compound; symmetry; system; functional; remark; result
sulvanite-type Cu3TaS4; P-43m; Cl_S, 1 in 16; DFT-PBE; -; "total magnetization of the cell 0.982 μB; largest local magnetic moment (spin contribution) 0.383 μB"
tetragonal Ga2AlPAs2(100) surface; I-4m2; 7.9 Å film; DFT-PBEsol; -; calculated min. direct gap 1.454 eV
trigonal B2AlAsSb2; P3m1; P_As, 1 in 4; DFT-r2SCAN; doubtful: it includes the strain energy of another functional's geometry; energy of substitution -0.5 eV
orthorhombic ordered Cd0.4Hg0.6Se0.4Te0.6; Imm2; -; DFT-PBEsol; -; bulk modulus K 45 GPa